DFT results

DFT (r2SCAN) run on 2H-WS₂ in P6₃/mmc, hexagonal, Ti at the W position (TiW), 2H structure, lattice parameters fixed at measured values, net charge -2 (remark: such values missed their lab check, which had only other elements) finished: average change in sulfur 2p binding energy from its perfect-crystal value for 6 atoms 2.4 Å from the defect center (initial-state approximation) = -1.46 eV, average change in tungsten 4f binding energy from its perfect-crystal value for 6 atoms 3.2 Å from the defect center (initial-state approximation) = -1.02 eV, average change in sulfur 2p binding energy from its perfect-crystal value for 3 atoms 4.0 Å from the defect center (initial-state approximation) = -0.83 eV
hybrid DFT (HSE06) run on SrAg in Pnma, r2SCAN structure, axes b < c < a finished: specific Sharvin conductance, (001) plane = 0.283 ×10¹⁵ S/m², specific Sharvin conductance, (100) plane = 0.338 ×10¹⁵ S/m², specific Sharvin conductance, (010) plane = 0.379 ×10¹⁵ S/m², specific Sharvin conductance, (110) plane = 0.402 ×10¹⁵ S/m², specific Sharvin conductance, (101) plane = 0.290 ×10¹⁵ S/m², specific Sharvin conductance, (011) plane = 0.358 ×10¹⁵ S/m²
rev-vdW-DF2 run on surface reaction cyclo[CH(O)CH₂CH₂CHCHCH₂CH₂CH](ads) → cyclo[C(O)CH₂CH₂CHCHCH₂CH₂CH](ads) + H(ads) on Cu(111) (remark: this method missed its lab check) finished: ETS − EIS, with the adsorbed reactant as initial state = 0.70 eV
scalar-relativistic r2SCAN run on C–Hg pair (neutral atoms, isolated), screened-to-unscreened ratio of the internuclear potential, for the lowest state found (remark: not checked against measurements) finished: screening function χ at an internuclear separation of 1.8 Å = -8.37e-05, screening function χ at an internuclear separation of 2 Å = -0.000265
BEEF-vdW on rescaled rev-vdW-DF2 geometries run on outward H diffusion at Pt(111), 2.1 hydrogen atoms per square nanometer, reaching the best surface site from the best buried site no deeper than 2.15 Å finished: overall activation barrier Ea (not ZPE-corrected) = 0.09 eV
LAK + defect scattering theory run on RuAl in Pm3̄m, cubic, Ru interstitial (Ruᵢ) (remark: not checked against measurements; may not be converged with the cell's size; a host atom left its site as it relaxed) finished: dilute-limit defect resistivity per at.% = 22.3 μΩ cm per at.%
r2SCAN-D4//ωB97X-D3(BJ) run on gas-phase oxidative addition Mo(CH2CHCH2)Cp(CO) + H2O → MoH(CH2CHCH2)Cp(OH)(CO) (remark: the same calculation in ωB97M-V missed its lab check on transition metals' reaction enthalpies) finished: H(products) − H(reactants) at 298 K = -56.5 kJ/mol
r2SCAN with semicore states run on amorphous multicomponent oxide with In, Ga and Zn cations in a mole ratio of 3:1:1, O atom (bonded to 2 In and 1 Ga at 1.90 to 2.15 Å), melt-quench model no. 2, without defects (remark: such values missed their lab check; a learned potential made the glass) finished: ¹⁷O C_Q = 5.61 MHz